First-principles data

[r²SCAN] Fe2TaTi3 in P4/mmm, no. 123: Ti 3d partial density of states at the Fermi level per eV per Ti atom = 0.62, Ta 5d partial density of states at the Fermi level per eV per Ta atom = 0.64, Fe 3d partial density of states at the Fermi level per eV per Fe atom = 0.43
[r²SCAN] Nb4Ge2CN in P-3m1: Nb 4d partial density of states at the Fermi level per eV per Nb atom = 0.52, Ge 4s partial density of states at the Fermi level per eV per Ge atom = 0.025, Ge 4p partial density of states at the Fermi level per eV per Ge atom = 0.22, C 2p partial density of states at the Fermi level per eV per C atom = 0.10, N 2p partial density of states at the Fermi level per eV per N atom = 0.11
[r²SCAN] TiRhZn2 in F-43m: Ti 3d partial density of states at the Fermi level per eV per Ti atom = 1.89, Rh 4d partial density of states at the Fermi level per eV per Rh atom = 0.40, Zn 3d partial density of states at the Fermi level per eV per Zn atom = 0.024
[r²SCAN] IrNi3Fe2 in P21/m, no. 11: Fe 3d partial density of states at the Fermi level per eV per Fe atom = 0.42, Ni 3d partial density of states at the Fermi level per eV per Ni atom = 0.41, Ir 5d partial density of states at the Fermi level per eV per Ir atom = 0.37
[r²SCAN] Zr2Sc6Y in P-6m2, no. 187: Y 4d partial density of states at the Fermi level per eV per Y atom = 0.61, Sc 3d partial density of states at the Fermi level per eV per Sc atom = 0.68, Zr 4d partial density of states at the Fermi level per eV per Zr atom = 1.03
[r²SCAN] Zn2CuFe in R-3m, no. 166: Fe 3d partial density of states at the Fermi level per eV per Fe atom = 0.78, Cu 3d partial density of states at the Fermi level per eV per Cu atom = 0.071, Zn 3d partial density of states at the Fermi level per eV per Zn atom = 0.009
[r²SCAN] AuCa4 in Fdd2, no. 43: Ca 3d partial density of states at the Fermi level per eV per Ca atom = 0.52, Au 5d partial density of states at the Fermi level per eV per Au atom = 0.022
[r²SCAN] InY2La2 in R-3m, no. 166: La 5d partial density of states at the Fermi level per eV per La atom = 0.97, La 4f partial density of states at the Fermi level per eV per La atom = 0.078, Y 4d partial density of states at the Fermi level per eV per Y atom = 0.84, In 5s partial density of states at the Fermi level per eV per In atom = 0.013, In 5p partial density of states at the Fermi level per eV per In atom = 0.31
[r²SCAN] Sc6PdIn5 in Cmmm: Sc 3d partial density of states at the Fermi level per eV per Sc atom = 0.98, Pd 4d partial density of states at the Fermi level per eV per Pd atom = 0.41, In 5s partial density of states at the Fermi level per eV per In atom = 0.021, In 5p partial density of states at the Fermi level per eV per In atom = 0.27
[r²SCAN] Zn4PdSr in Pmma, no. 51: Sr 4d partial density of states at the Fermi level per eV per Sr atom = 0.66, Pd 4d partial density of states at the Fermi level per eV per Pd atom = 0.15, Zn 3d partial density of states at the Fermi level per eV per Zn atom = 0.007
[r²SCAN] Sn2CuPtLa in P21/m, no. 11: La 5d partial density of states at the Fermi level per eV per La atom = 0.64, La 4f partial density of states at the Fermi level per eV per La atom = 0.12, Pt 5d partial density of states at the Fermi level per eV per Pt atom = 0.21, Cu 3d partial density of states at the Fermi level per eV per Cu atom = 0.10, Sn 5s partial density of states at the Fermi level per eV per Sn atom = 0.046, Sn 5p partial density of states at the Fermi level per eV per Sn atom = 0.36
[r²SCAN] Au5Ag6Cu in Immm, no. 71: Cu 3d partial density of states at the Fermi level per eV per Cu atom = 0.10, Ag 4d partial density of states at the Fermi level per eV per Ag atom = 0.041, Au 5d partial density of states at the Fermi level per eV per Au atom = 0.078
[r²SCAN] Fe2CoPt6 in Fmmm: Fe 3d partial density of states at the Fermi level per eV per Fe atom = 0.45, Co 3d partial density of states at the Fermi level per eV per Co atom = 0.42, Pt 5d partial density of states at the Fermi level per eV per Pt atom = 0.31
[r²SCAN] HfGe2 in P6222, no. 180: Hf 5d partial density of states at the Fermi level per eV per Hf atom = 0.57, Ge 4s partial density of states at the Fermi level per eV per Ge atom = 0.025, Ge 4p partial density of states at the Fermi level per eV per Ge atom = 0.18
[r²SCAN] Mg7Y in I4/mmm, no. 139: Y 4d partial density of states at the Fermi level per eV per Y atom = 1.52
[r²SCAN] La2Ir2AsPO2 in P4mm: O 2p partial density of states at the Fermi level per eV per O atom = 0.033
[r²SCAN] W5VNb6 in Immm, no. 71: Nb 4d partial density of states at the Fermi level per eV per Nb atom = 0.51, V 3d partial density of states at the Fermi level per eV per V atom = 1.01, W 5d partial density of states at the Fermi level per eV per W atom = 0.55
[r²SCAN] SnRh2Sb in Pmn21, no. 31: Rh 4d partial density of states at the Fermi level per eV per Rh atom = 0.17, Sn 5s partial density of states at the Fermi level per eV per Sn atom = 0.020, Sn 5p partial density of states at the Fermi level per eV per Sn atom = 0.11, Sb 5s partial density of states at the Fermi level per eV per Sb atom = 0.022, Sb 5p partial density of states at the Fermi level per eV per Sb atom = 0.14
[r²SCAN] MgGaSi in Pnma: Ga 4s partial density of states at the Fermi level per eV per Ga atom = 0.14, Ga 4p partial density of states at the Fermi level per eV per Ga atom = 0.21, Si 3p partial density of states at the Fermi level per eV per Si atom = 0.21
[r²SCAN] L21 AlTiCo2: Co 3d partial density of states at the Fermi level per eV per Co atom = 0.23, Ti 3d partial density of states at the Fermi level per eV per Ti atom = 0.28, Al 3p partial density of states at the Fermi level per eV per Al atom = 0.16
[r²SCAN] Sn3Rh2Y3 in Cmcm, no. 63: Y 4d partial density of states at the Fermi level per eV per Y atom = 0.59, Rh 4d partial density of states at the Fermi level per eV per Rh atom = 0.48, Sn 5s partial density of states at the Fermi level per eV per Sn atom = 0.024, Sn 5p partial density of states at the Fermi level per eV per Sn atom = 0.36
[r²SCAN] Al4ZnAg8 in C2/m, no. 12: Ag 4d partial density of states at the Fermi level per eV per Ag atom = 0.050, Zn 3d partial density of states at the Fermi level per eV per Zn atom = 0.009, Al 3p partial density of states at the Fermi level per eV per Al atom = 0.42
[r²SCAN] SrPd2GeSi in P4/nmm: Sr 4d partial density of states at the Fermi level per eV per Sr atom = 0.42, Pd 4d partial density of states at the Fermi level per eV per Pd atom = 0.27, Ge 4s partial density of states at the Fermi level per eV per Ge atom = 0.061, Ge 4p partial density of states at the Fermi level per eV per Ge atom = 0.47, Si 3p partial density of states at the Fermi level per eV per Si atom = 0.59
[r²SCAN] SnLaO in P4/nmm, no. 129: La 5d partial density of states at the Fermi level per eV per La atom = 0.092, La 4f partial density of states at the Fermi level per eV per La atom = 0.026, Sn 5s partial density of states at the Fermi level per eV per Sn atom = 0.027, Sn 5p partial density of states at the Fermi level per eV per Sn atom = 0.42, O 2p partial density of states at the Fermi level per eV per O atom = 0.022
[r²SCAN] Hf6ZnAs2 in P-62m: Hf 5d partial density of states at the Fermi level per eV per Hf atom = 0.49, Zn 3d partial density of states at the Fermi level per eV per Zn atom = 0.024, As 4s partial density of states at the Fermi level per eV per As atom = 0.005, As 4p partial density of states at the Fermi level per eV per As atom = 0.053
[r²SCAN] PdBaP2 in Cmcm, no. 63: Ba 5d partial density of states at the Fermi level per eV per Ba atom = 0.14, Pd 4d partial density of states at the Fermi level per eV per Pd atom = 0.28, P 3p partial density of states at the Fermi level per eV per P atom = 0.34
[r²SCAN] Bi2AmO4Br in P4/mmm: Bi 6s partial density of states at the Fermi level per eV per Bi atom = 0.001, Bi 6p partial density of states at the Fermi level per eV per Bi atom = 0.002, Am 6d partial density of states at the Fermi level per eV per Am atom = 0.001, Am 5f partial density of states at the Fermi level per eV per Am atom = 0.64, O 2p partial density of states at the Fermi level per eV per O atom = 0.014, Br 4p partial density of states at the Fermi level per eV per Br atom = 0.001
[r2SCAN+rVV10] La4Bi2AsSe in P2/m: La 5d partial density of states at the Fermi level per eV per La atom = 0.45, La 4f partial density of states at the Fermi level per eV per La atom = 0.073, Bi 6s partial density of states at the Fermi level per eV per Bi atom = 0.001, Bi 6p partial density of states at the Fermi level per eV per Bi atom = 0.091, As 4s partial density of states at the Fermi level per eV per As atom = 0.002, As 4p partial density of states at the Fermi level per eV per As atom = 0.062
[r²SCAN] Ag5SeO6 in C2/m, no. 12: Ag 4d partial density of states at the Fermi level per eV per Ag atom = 0.26, Se 4p partial density of states at the Fermi level per eV per Se atom = 0.007, O 2p partial density of states at the Fermi level per eV per O atom = 0.29
[r2SCAN+rVV10] Ti4CrTe8 in C2/m, no. 12: Cr 3d partial density of states at the Fermi level per eV per Cr atom = 0.48, Ti 3d partial density of states at the Fermi level per eV per Ti atom = 1.01, Te 5s partial density of states at the Fermi level per eV per Te atom = 0.013, Te 5p partial density of states at the Fermi level per eV per Te atom = 0.13
[r²SCAN] Ni3GeS in Pmc21, no. 26: Ni 3d partial density of states at the Fermi level per eV per Ni atom = 0.53, Ge 4s partial density of states at the Fermi level per eV per Ge atom = 0.044, Ge 4p partial density of states at the Fermi level per eV per Ge atom = 0.27, S 3p partial density of states at the Fermi level per eV per S atom = 0.41
[r²SCAN] Rh3FeMn2 in P4/mmm, no. 123: Mn 3d partial density of states at the Fermi level per eV per Mn atom = 0.61, Fe 3d partial density of states at the Fermi level per eV per Fe atom = 0.11, Rh 4d partial density of states at the Fermi level per eV per Rh atom = 0.66